First-principles data

NaCl-type CdS, initial space group Pmmn by r²SCAN+rVV10 (remark: doubtful: it includes the strain energy of another functional's geometry) -> energy relative to the zinc blende structure 40.03 meV/atom